First-principles data

* Al₃ZnCu₄ (space group Pmma), In dopant on an Al site (In_Al) (site 1 of 3), on 1 of 12 sublattice sites: r²SCAN density of states within about 0.4 eV of the Fermi energy 0.200 states/eV per atom
* Ga₂Au₅Ca (space group Immm): LDA density of states within about 0.4 eV of the Fermi energy 0.388 states/eV per atom
* Ga₅N₃P₂ (space group R3m): GGA-PBEsol density of states within about 0.4 eV of the Fermi energy 0.059 states/eV per atom
* SnCu₂Te₃ (space group Cm), Li dopant on a Sn site (Li_Sn), on 1 of 5 sublattice sites: HSE density of states within about 0.4 eV of the Fermi energy 0.287 states/eV per atom
* TiCrCo2 (space group P4/mmm), neutral Co vacancy, 32-atom cell: r²SCAN (remark: doubtful) density of states within about 0.4 eV of the Fermi energy 0.487 states/eV per atom, spin polarization near EF 51.44 %, net magnetic moment of the simulation cell (spin only) 30.32 Bohr magnetons, max. atomic spin moment ms 2.614 Bohr magnetons
* Al₈LaMg₃ (space group P3m1): WC density of states within about 0.4 eV of the Fermi energy 0.424 states/eV per atom
* Bi₂La₄AsN₂ (space group C2/m): optPBE-vdW density of states within about 0.4 eV of the Fermi energy 0.343 states/eV per atom
* In₆Ag₆Ca (space group C2/m), neutral In monovacancy (V_In) (site 2 of 3), supercell size: 26 atoms: r²SCAN density of states within about 0.4 eV of the Fermi energy 0.344 states/eV per atom